First-principles data

crystal & symmetry & theory & Sc-3d N(EF) per eV per Sc atom & Ir-5d N(EF) per eV per Ir atom & Si-3p N(EF) per eV per Si atom \\
\hline
IrScSi & Pnma & DFT (r2SCAN) & 0.36 & 0.19 & 0.14 \\